PBEsol on HSE06 geometries predicts that the point defect Mo(Zr) in m-zirconia (charge +1, spin 1/2, about C1 symmetry, nucleus: Zr with 7 O at 2.05 to 2.27 Å, 3.43 Å from the atom with the most spin) (remark: hardly checked against measurements for such a metal; the isotropic part lacks core polarization) has a Zr-91 spin-dipolar hyperfine constant A_dip (A∥ = A_iso + 2A_dip) of -1.53 MHz.
PBEsol on HSE06 geometries predicts that La on Hf's site next to a vacancy of O in HfZrO4 (Pc) (polar orthorhombic phase, Hf and Zr in alternate (001) planes, charge -2, spin 1/2, on the O site with 2 Hf and 1 Zr at a mean 2.11 Å, about C1 symmetry, nucleus: Zr with 7 O at 2.00 to 2.29 Å, with the most spin) (remark: hardly checked against measurements for such a metal; the orbital term is left out, and may be large; the isotropic part lacks core polarization) has a Zr-91 spin-dipolar hyperfine constant A_dip (A∥ = A_iso + 2A_dip) of -9.09 MHz.
PBEsol on HSE06 geometries predicts that the (Y(Zr)–La(Zr)) defect complex in tetragonal zirconium silicate (I4₁/amd) (charge 0, spin 1, about C1 symmetry, nucleus: Zr with 8 O at 2.05 to 2.30 Å, 2.12 Å from the atom with the most spin) (remark: the defect's images may have set the spin's place; the isotropic part lacks core polarization) has a Zr-91 spin-dipolar hyperfine constant A_dip (A∥ = A_iso + 2A_dip) of 0.19 MHz.